First-principles data

Within rev-vdW-DF2, the reaction CH3C(C)CC(CH)CH3* → CH3C(C)CCCH3* + CH* on Ru(10-11) (remark: this method missed its lab check) is found to have a forward barrier E_a,fwd, referenced to the adsorbed reactant of 0.62 eV.